DFT results

tetragonal InPb2Sn2 (space group I4/mmm) by anisotropic Eliashberg theory in PBEsol => anisotropic Eliashberg T_c 6.4 K